{"formula": "alpha-Al2O3", "case": "Fe interstitial (Fe_i), charge +1, spin 3/2, about Ci symmetry, nucleus: Al with 6 O at 1.84 to 1.97 Å, 3.68 Å from the atom with the most spin, mean of 2 alike", "xc": "r²SCAN on HSE06 geometries", "remark": "the isotropic part lacks core polarization", "²⁷Al Fermi contact coupling A_iso [MHz]": 1.73, "²⁷Al dipolar hyperfine coupling b (A_∥ = a_iso + 2b) [MHz]": 0.47}